At the HSE06 level, a neutral palladium antisite on the cadmium site in Pd₅CdP (space group P4/mmm) (28 atoms per supercell) shows a mean density of states in a window of roughly ±0.4 eV centred on E_F of 0.327 states/eV per atom.